1. additional Ar atom in a-Ta4N5, in one cell, at the highest saddle of the easiest endless path, with nearby atoms Ta 2.41, N 2.42, N 2.46, N 2.46, Ta 2.47, N 2.49, N 2.60, N 2.65, Ta 2.79, Ta 2.85, Ta 2.88, Ta 3.06 Å away, without zero-point energy: RPBE on rescaled r2SCAN geometries (remark: not checked against measurements; a cell of the glass isn't fully settled; the settled glass's own saddles weren't calculated, which makes the barrier unsure; for H in metallic glasses such barriers are mostly above the measured ones; a learned potential made the glass) Q_perm per atom, from Ar gas 8.80 eV
2. SiO2 on the polar planes of Al0.25Ga0.75N, N dangling bond (backed by two Ga and one Al) (charge 0; spin moment 1 μB; 1.1 Å into the Al0.25Ga0.75N from the interface at the N face (000-1) of Al0.25Ga0.75N; nearest its centre are N at 0.0 Å, Al at 1.9 Å and Ga at 1.9 Å) in a stack: PBEsol on HSE06 geometries (remark: atoms' shifts narrowly missed their lab check; one small model of the interface) defect-induced initial-state N 1s core-level shift for one atom 0.0 Å from the defect center 0.37 eV, defect-induced initial-state Al 2p core-level shift for one atom 1.9 Å from the defect center -0.12 eV, defect-induced ΔEB(Ga 2p) (initial state, averaged over 2 atoms 1.9 Å from the defect center) -0.06 eV, defect-induced initial-state Ga 2p core-level shift for one atom 2.9 Å from the defect center -0.01 eV, defect-induced ΔEB(N 1s) (initial state, averaged over 2 atoms 2.9 Å from the defect center) 0.04 eV, defect-induced initial-state N 1s core-level shift for one atom 3.0 Å from the defect center 0.02 eV
3. Ir adatom at a close-packed W(110) step: transition-state theory on RPBE with r2SCAN+rVV10's prefactor (remark: the same calculation in r2SCAN+rVV10 missed its lab check on barriers) step-down hop rate per path at 25 °C 9.6e-07 s⁻¹, step-down hop rate per path at 100 °C 0.0041 s⁻¹
4. near-interfacial O atom occupying one C site in a stack of SiO2 on the polar planes of 4H-SiC, 3.6 Å into 4H-SiC from interface 2 (C face, (000-1), 4H-SiC/SiO2), site bonded to 4 Si: TASK (remark: one site in one model; the same calculation in HSE06 missed its lab check) position of the +2/0 charge transition level relative to the valence-band maximum of 4H-SiC 0.93 eV
5. the aqueous cleavage of the Si-Ge bond of Si(OH)F2-GeH3 (a cluster model of SiGe) by HF, 3 further explicit waters, etchant at 1 mol/L, associative path: PBE0-D3(BJ)/SMD//B3LYP-D4 (remark: this method missed its lab check) G(reactant complex) − G(separated reactants) at 25 °C 16.4 kJ mol⁻¹, Gibbs free energy of the first transition state (Si-F bond formation and 2 H transfers) relative to the separated reactants at 25 °C 37.3 kJ mol⁻¹, free energy of the adduct intermediate relative to the isolated reactants at 25 °C 13.3 kJ mol⁻¹, G_rel of the second TS (Si–Ge bond rupture with 2 H transfers, 25 °C, isolated reactants = 0) 74.8 kJ mol⁻¹, Gibbs free energy change from the separated reactants to the product complex at 25 °C -70.3 kJ mol⁻¹
6. V_O in a-In-Zn-O (In:Zn = 1:1), structure 3, 162 atoms per cell, EF = EC, μ = ½E(O2): r2SCAN (remark: a learned potential made the glass; not checked against measurements) E_form (q = +2, most stable site) 1.12 eV
7. hydroxylated α-Al2O3(0001), with 15.3 bridging OH per nm², band of the rock of CH3 bonded to Si (mixed with the antisymmetric Si-C stretch of CH3 bonded to Si; the 3rd highest in wavenumber of 3 such; 2 modes per cell) at the reacting site before the step O-SiMe3* + TiCl4 → O-TiCl3* + SiMe3Cl (earlier: SiMe3(NMe2) binds at O-H and loses NMe2 as HNMe2), 1.4 nm² cell: r2SCAN+rVV10 (remark: not checked against measurements) infrared intensity I⊥ (per cell, field perpendicular to the surface plane) 7.8 km/mol
8. cleavage of CH3CH(CH3)NCCH2* into CH3C(CH3)NCCH2* and H* on Al/Cu-terminated η2-CuAl(001) (setting with b shortest and a longest): optB88-vdW//rev-vdW-DF2 (remark: not checked against measurements) ΔE of reaction with adsorbates at infinite separation 0.70 eV
9. crystalline InGaZnO4 (R3m) containing 4.9×10²⁰ cm⁻³ of substitutional W on 4% of the Ga positions, Ga and Zn on distinct layers, neutral supercell dopants, host r2SCAN lattice constants, 3m site symmetry, SOC neglected: TASK on r2SCAN geometries (remark: not checked against measurements; another form is close in energy, and other methods may prefer it) band centre of the majority-spin W d states in the conduction band above the VBM 3.92 eV, low-energy edge of the majority-spin tungsten d level in the conduction band, referenced to the valence band top 3.85 eV, majority-spin W d CB resonance, upper edge above Ev 4.04 eV, filling of the majority-spin W d level in the conduction band 0.0 %, W weight of the majority-spin W d level in the conduction band 54 %
10. 4H-carborundum (space group No. 186), Si vacancy adjacent to substitutional P on the Si site (V_Si–P_Si), 4H polytype, charge -2, C1 but nearly Cs symmetry, local vibrational mode: the 3rd highest of 3 found about its light atoms, mostly of atoms other than the defect's P, in a phonon gap: r2SCAN (remark: its lab check passed, but had no case like this) ¹²C→¹³C isotope shift of the harmonic frequency for one C atom 1.86 Å from the defect's P -17.5 1/cm
11. a-In–Ga–Zn–O with cation ratio In:Ga:Zn = 1:4:1, 10 non-hydroxyl O atoms (those within 4 Å of the defect) at interstitial H (charge +1; as a hydroxyl; nearest metals Ga at 2.3 Å, Ga at 2.4 Å, Zn at 2.5 Å, Zn at 2.6 Å and Ga at 3.1 Å): r2SCAN (remark: not checked against measurements; a learned potential made the glass; without the cell's charged background, about 0.2 eV higher per unit of positive charge) site-averaged initial-state O 1s CLBE shift relative to the same sites without the defect 0.20 eV
12. intermediate 1 in the scission of the Hf-O bond of HfO2 (cluster model Hf(OH)3-OHf(OH)3) by H3PO4 in an aqueous medium, 4 further explicit waters, etchant at 1 mol/L, a path on which the metal first binds the new group; at this point: with the bond whole and a new group other than water on the metal: ωB97M-V/SMD//B3LYP-D4 Hf–O(leaving group) Wiberg bond index 0.46, intrinsic atomic orbital partial charge on the central hafnium atom 1.73 e, IAO partial charge of the leaving oxygen atom -0.81 e
13. cubic boron nitride, substitutional Cr on the B site (Cr_B), charge -1, spin 2, about Cs symmetry, nucleus: B with 4 N at 1.50 to 1.59 Å, 2.59 Å from the atom with the most spin: r2SCAN on HSE06 geometries (remark: in a test radical the isotropic part was over 25% off the all-electron value) isotropic hyperfine parameter a for ¹¹B 2.89 MHz, A_dip(¹¹B) (A∥ = A_iso + 2A_dip) 1.22 MHz
14. amorphous indium zinc oxide with an atomic In:Zn ratio of 5:1, In atom (bonded to 6 O at 2.11 to 2.44 Å), quenched sample no. 4, free of defects: HSE06 on r2SCAN geometries (remark: such values missed their lab check, which had only other elements; a learned potential made the glass) C_Q(¹¹⁵In) 171 MHz
15. atomic H adsorbed on Al-terminated Al3Ti(110) precovered with 17.9 Ti per nm², 1.4 nm² cell: r2SCAN+rVV10//rev-vdW-DF2 (remark: the same calculation in rev-vdW-DF2 missed its lab check on clean surfaces; the surface itself rearranges; the program warned about an electronic state) H2(g)-referenced formation energy -1.23 eV, change in adsorption energy relative to the clean surface (positive = weaker binding) -1.04 eV
16. Mo on Si's site near the interface of amorphous SiO2 on monolayer MoS2, 3.1 Å into the amorphous SiO2 from interface 2, at a site bonded to 4 O: r2SCAN+rVV10 (remark: one site in one model; includes a wider rearrangement of the stack; the same calculation in HSE06 missed its lab check) E(+1/0) − Ev, 1L-MoS2 0.35 eV
17. Si–O bond cleavage in Si(OH)2F-OH via acid hydrolysis with H3O⁺ in water, plus 3 explicit H2O, etchant conc. 1 M, proceeding associatively: r2SCAN-D4/SMD//B3LYP-D4 (remark: this method missed its lab check; in ωB97M-V/SMD it lies below a neighboring minimum, so is no barrier from that side; probably too high, as the hydronium must stay beside the bond) ΔG‡(TS1) vs. separated reactants (Si–O formation, 25 °C) 57.4 kJ mol⁻¹, free energy of the hydrogen-transfer transition state TS2 with respect to the isolated reactants at 25 °C 51.6 kJ mol⁻¹, TS3 free energy referenced to the free reactants (H transfer, 25 °C) 53.0 kJ mol⁻¹
18. zinc-blende ZnS(110) surface at a H2S coverage of one per top Zn, with one third of the H2S present as SH + H, reaction S-H* + SiMe3(NMe2) → S-SiMe3* + HNMe2 (first ligand exchange), 1.22 nm² surface cell: r2SCAN+rVV10 (remark: this method missed its lab check on barriers; a barrierless path may exist; a higher saddle may lie on the way; a lower path may exist; the reference surface relaxed to a lower form; the saddle covers only a later part of the step; the saddle covers only part of the step) Ea,rev (from adsorbed products) 1.01 eV
19. zincite (zinc(II) oxide), O vacancy adjacent to substitutional S on the O site (V_O–S_O), N↑ − N↓ equivalent to 1 μB at q = +1 and 0 μB at q = 0: HSE06 (remark: one charge is never the lowest (negative U); from an extrapolated curve; such barriers missed their lab check, and real ones can be far lower) classical e⁻ capture barrier (CCD curve crossing, q_initial = +1) 0.00 eV
20. CCHCHCHCO* dissociation into CHCHCHC* and CO* on Pt(111): r2SCAN+rVV10//rev-vdW-DF2 (remark: the same calculation in rev-vdW-DF2 missed its lab check) intrinsic activation energy of the surface step, from the adsorbed reactant 0.68 eV
21. cubic magnesia (space group No. 225), substitutional Pd on the Mg site (Pd_Mg), 1×10^20 uncharged defects per cm³, each with 2 unpaired electrons: PBEsol (partly with r2SCAN force constants) + T-matrix and Boltzmann transport (remark: the same calculation in r2SCAN missed its lab check; leaves out scattering by the defect's spin or reorientation) κ_lat at room temperature with the defects modeled as pure mass disorder 44.3 W/m-K, lattice thermal conductivity at room temperature with defect scattering from force-constant changes only 49.0 W/m-K
22. cubic MgZn3Se4 (space group No. 215), substitutional Cd on the Mg site (Cd_Mg), chemically ordered alloy: DD-RSH-CAM nearest-neighbour Cd–Se distance, charge state 0 2.59 Å, magnitude of the Cd displacement from its lattice site for defect charge 0 0.00 Å
23. monolayer MoS2, with one top S in 16 missing, etch step SF4(g) → F (on 3 Mo) + SF3 (near the surface, with no covalent bond to it) (SF4 breaking its S-F bond), 1.40 nm² cell: HSE06-D3(BJ)//r2SCAN+rVV10 (remark: its k-points omit Γ, so the gap may be too wide) theoretical gap between the highest occupied and lowest unoccupied levels of the thin slab before reaction, including surface states 1.68 eV, position of the slab's highest filled level prior to reaction, with the vacuum level set to zero -6.28 eV, slab conduction band minimum (CBM) including surface states, relative to vacuum, before reaction -4.60 eV, theoretical Eg of the thin slab at the TS, surface states included 1.12 eV
24. zinc blende gallium(III) arsenide, substitutional H on the As site (H_As), net charge +2, off-centre H in the optimised geometry: r2SCAN + T-matrix (remark: not checked against measurements; the defect's scattering is probably a little low; a charged defect's resonance can depend on the cell's size; rough, as an atom is too loosely held to be harmonic) lowest resonance frequency in phonon scattering from the phase shifts, including broad resonances 3.5 THz
25. magnesium at the Σ13 (510) symmetric tilt boundary about the [001] axis in fcc aluminum, 0.82 at/nm² of solute: r2SCAN (remark: this method missed its lab check) E_seg at the most stable site (reference: most stable site in bulk Al, negative = bound) -0.62 eV
26. amorphous HfO2 on amorphous In2O3, In atom (bonded to 5 O at 2.03 to 2.28 Å; 4.2 Å from the defect's centre; 3.1 Å into the amorphous In2O3 from the interface) at an O vacancy with added N (charge +5; 0.4 Å into the amorphous In2O3 from the interface) in a stack: r2SCAN ΔSCF on HSE06 geometries (remark: atoms' shifts narrowly missed their lab check; one small model of the interface; includes a wider rearrangement of the stack; an unsure alignment; atoms move off their sites; the passivant doesn't stay bonded at the defect; a lower structure may be missing) XPS binding-energy shift of In 3d from the same atom's defect-free value 0.53 eV
27. amorphous indium zinc oxide with an atomic In:Zn ratio of 1:3, O atom (bonded to 1 In and 3 Zn; to 4 Zn without the defect; 2.43 Å from the defect) at an O vacancy (charge +2; the missing O was bonded to 2 In and 1 Zn; nearest metals In at 2.4 Å, In at 2.4 Å, Zn at 2.7 Å, Zn at 3.0 Å and Zn at 3.4 Å): r2SCAN (remark: such values missed their lab check; a learned potential made the glass) ¹⁷O NMR quadrupolar coupling parameter C_Q -2.36 MHz, ηQ 0.41
28. SiI3* → SiI2* + I* on Co/Si-terminated CoSi2(110): harmonic transition-state theory on RPBE//rev-vdW-DF2 (remark: no saddle, as the path falls straight to the products) log10 of the rate constant of the forward reaction in s⁻¹ at 200 °C 10.3, log10 of the rate constant of the forward reaction in s⁻¹ at 300 °C 10.7, log10 of the rate constant of the forward reaction in s⁻¹ at 400 °C 10.9
29. gaseous Ir(CH3CH2O)F5: PBE0-D3(BJ)//ωB97X-D3(BJ) (remark: the doublet is spin-contaminated, so the true gap may be twice this; strong spin-orbit coupling is left out) doublet-minus-quartet energy 35.7 kJ mol⁻¹
30. CO2 adsorbed on Rh(100): optB88-vdW//rev-vdW-DF2 (remark: the same calculation in rev-vdW-DF2 missed its lab check on binding energies) G_ads (harmonic), 10 Pa, 200 °C 0.76 eV, G_ads (harmonic), 10 Pa, 300 °C 1.00 eV, G_ads (harmonic), 10 Pa, 400 °C 1.25 eV
31. hexagonal molybdenum monophosphide (space group No. 187), vacancy-mediated Os diffusion, substitutional on the Mo site, paired with a Mo vacancy, chemical potentials limited by the elemental phases or spontaneous vacancy formation, competing compounds neglected: optB86b-vdW on r2SCAN geometries (remark: the same calculation in r2SCAN missed its lab check; a structure wasn't relaxed in its final electronic state; diffusion in real samples may be far faster) Ea for diffusion, equilibrium cv, Mo-rich 5.99 eV, Ea for diffusion, equilibrium cv, P-rich 4.62 eV
32. gaseous Lu(C9H19N2)(C5Me5)2 (C9H19N2 has SMILES CCC(=NC(C)C)[N-]C(C)C), derived from a hypothetical crystal (space group P21/c, 4 formula units per primitive cell) with the packing of the Y analogue: rev-vdW-DF2 dipole moment μ 1.76 D, d_avg(Lu–N) 2.295 Å, d_avg(Lu–C) 2.636 Å